First-principles data

Cs2S2Zn (space group Ibam) / r²SCAN+rVV10 / average Cs Bader charge: 0.78 e / average Zn Bader charge: 0.88 e / average S Bader charge: -1.22 e
O4PtRb4 (space group C2/m) / r²SCAN / average Rb Bader charge: 0.83 e / average Pt Bader charge: 1.17 e / average O Bader charge: -1.12 e
As2O8PuTl (space group C2/m) / r²SCAN / effective density of states in the valence band at room temperature: 2.1e+20 cm⁻³ / spacing between the uppermost valence band and the next one of like spin: 0.22 eV / absolute energy difference between the majority- and minority-spin VBMs: 0.09 eV
Ag7Cu (space group R-3m) / r²SCAN / width of the hyperbolic frequency range: 0.00 eV / average interband contribution to Im(ε) in the 800–2500 nm range: 1.6
PtSn2Y (space group Cmcm) / r²SCAN / lightness in the CIE L*a*b* color space: 77 / CIELAB red-green coordinate a*: 1 / b*: 2 / chroma C*: 2
Cl8Fe2Sc (space group Cm) / r²SCAN+U+rVV10 / conduction-band density-of-states effective mass: 11 m_0 / N_C (300 K): 9.6e+20 cm⁻³ / splitting between the lowest CB and the next like-spin CB: 0.00 eV / ΔE from CBM to opposite-spin CBM: 1.74 eV / hole eff. mass: 19 m_0 / m_h* (DOS): 9.8 m_0
CoNiSi4 (space group R-3m) / r²SCAN / occupation n_3d per Co atom: 8.1 / E_F-referenced center of mass of the occupied Co 3d partial DOS: -2.61 eV / occupation n_3d per Ni atom: 8.9 / E_F-referenced center of mass of the occupied Ni 3d partial DOS: -3.53 eV / occupation n_3p per Si atom: 2.8 / E_F-referenced center of mass of the occupied Si 3p partial DOS: -4.94 eV
NS3Y3 (space group Pnma) / r²SCAN+SOC / spin splitting ΔE_VB: 0.00 meV / valence-band linear Rashba/Dresselhaus spin-splitting coefficient: 0.00 eV Å / spin splitting of the conduction band: 0.00 meV / CB spin-splitting coefficient α: 0.00 eV Å
dicalcium ferrite (Ca2Fe2O5) (space group Pnma) / r²SCAN+U shifted to the HSE06 gap / direct absorption edge (α = 1 μm⁻¹): 3.58 eV / computed excess of the optical onset over the energy gap: 0.32 eV / direct absorption edge (α = 10 μm⁻¹): 4.40 eV / direct contribution to the absorption coefficient at 589 nm: 0.00 per μm / ideal solar cell efficiency for a 0.5 μm thick absorber with direct absorption only: 1.1 %
AgAl7La2 (space group P4mm) / r²SCAN / mean atomic volume: 21 Å^3/atom
F6KNaPd (space group P312) / r²SCAN / electronic band gap at the r2SCAN level without SOC: 2.86 eV
LaP2Ti (space group R-3m) / r²SCAN / average interband contribution to Im(ε) in the 800–2500 nm range: 13
AuSeSn (space group Pnma) / r²SCAN+rVV10 / interband part of Im ε(ω) at a photon energy of 3 eV: 20 / interband part of Im ε(ω) at a photon energy of 5 eV: 5.8
B4BiH3O9 (space group P-1) / r²SCAN / electronic band gap at the r2SCAN level without SOC: 4.96 eV
C12H14Cl2N4Pd2 (space group P21/c) / HSE / computed lowest direct bandgap: 2.23 eV / computed band-gap energy (incl. SOC): 2.00 eV
Cd3RuY10 (space group P63/mmc) / r²SCAN / occupation n_4d per Y atom: 2.1 / E_F-referenced center of mass of the occupied Y 4d partial DOS: -1.19 eV / occupation n_4d per Ru atom: 7.6 / E_F-referenced center of mass of the occupied Ru 4d partial DOS: -2.22 eV / occupation n_4d per Cd atom: 9.9 / E_F-referenced center of mass of the occupied Cd 4d partial DOS: -8.77 eV
AgBiIn (space group Immm) / r²SCAN+rVV10 / interband part of Im ε(ω) at a photon energy of 3 eV: 11 / interband part of Im ε(ω) at a photon energy of 5 eV: 3.6
O6PdWYb2 (space group C2/m) / HSE / computed spin-resolved band gap (one channel): 2.16 eV
AlAuTa2 (space group Pmmm) / r²SCAN / reflectance (λ = 450 nm): 52 % / reflectance (λ = 550 nm): 50 % / reflectance (λ = 633 nm): 54 % / reflectance (λ = 650 nm): 54 %
B10CaO19Pu2 (space group C2) / r²SCAN / net spin moment: 0.3 Bohr magnetons per atom
CuMn2Zr3 (space group P4/mmm) / r²SCAN / electronic density of states at the Fermi level N(E_F): 0.77 per eV per atom
hydrogen fluoride (HF) (space group Cmcm) / r²SCAN+rVV10 / dE_g/dP: 106 meV/GPa / computed derivative of the band gap with respect to ln V: -1.76 eV / computed slope of the minimum direct gap vs. ln(V/V_0): -1.76 eV / hydrostatic bulk modulus: 16.6 GPa
alpha-(UO2)2(C2O4)(OH)2·2H2O / r²SCAN+rVV10 / average Bader volume per U atom: 14.6 Å^3 / average Bader volume per H atom: 1.7 Å^3 / average Bader volume per C atom: 4.1 Å^3 / average Bader volume per O atom: 16.6 Å^3
C9H10ClFO2S (space group P-1) / r²SCAN+rVV10 / splitting of the top two valence bands: 0.05 eV